Task: estimate the DD-r2SCANH result for a neutral missing P atom in BeGePAs in I2₁2₁2₁ (supercell of 64 atoms).
Answer: theoretical ε(lowest unoccupied) − ε(highest occupied) 0.573 eV, cell spin magnetic moment 1 μB and maximum site-projected spin moment 0.118 μB

Task: estimate the DFT (LDA) result for a Sn substitutional on Sb in Bi₂Sb₂S₃ in R3̄m (1 out of 8).
Answer: theoretical ε(lowest unoccupied) − ε(highest occupied) 0.000 eV

Q: What does HISS give for a Ba substitutional on Sc in wolframite-type ScNbO₄ (1 out of 4)?
A: The theoretical ε(lowest unoccupied) − ε(highest occupied) is 2.885 eV, the cell spin magnetic moment is 1 μB and the maximum site-projected spin moment is 0.507 μB.

Q: What does DFT (LDA) give for Hg₂Zn₂SeTe₃ in P3m1?
A: The theoretical ε(lowest unoccupied) − ε(highest occupied) is 0.000 eV.